Calculations on a nearest-neighbor Zn_Ga–Li_i pair in zinc blende gallium monoarsenide (charge 0, atom: As with 3 Ga at 2.45 to 2.47 Å, 1 Li at 2.46 Å and 1 Zn at 2.50 Å, 2.5 Å from the defect) with r2SCAN ΔSCF (remark: such values missed their lab check; one k-point can split like atoms by about 0.3 eV) yield a core-level As 3d binding-energy shift (relative to the perfect crystal) of -0.14 eV, an initial-state part of the As 3d shift (relative to the perfect crystal) of -0.15 eV and a final-state (screening) part of the As 3d shift (relative to the perfect crystal) of 0.01 eV.
With PBEsol ΔSCF on r2SCAN geometries, we obtain for a nearest-neighbor As_Ge–S_Ge pair in diamond-cubic germanium (Fd-3m, no. 227) (at the measured lattice, charge +1, atom: As with 3 Ge at 2.45 Å, part of the defect) (remark: such values missed their lab check; one k-point can split like atoms by about 0.3 eV; less sure, as charge may have moved towards the hole) a core-level As 3d binding-energy shift (relative to As on Ge's site at charge +1) of -0.82 eV.
Calculations on Be on Ga's site in CuAu-I ordered InGaAs2 (P-4m2) (In and Ga in alternate (001) planes (the real alloy is mostly random), charge -1, atom: As with 1 Be at 2.32 Å, 1 Ga at 2.47 Å and 2 In at 2.61 Å, 2.3 Å from the defect) with PBEsol ΔSCF on r2SCAN geometries (remark: such values missed their lab check; one k-point can split like atoms by about 0.3 eV) yield a core-level As 3d binding-energy shift (relative to the perfect crystal) of -0.37 eV.